DFT results

Ga4ZnMgO8 (space group No. 216)
functional: PBEsol
energy of mixing from MgGa2O4 and ZnGa2O4 in the Fd-3m structure: -1.413 meV/atom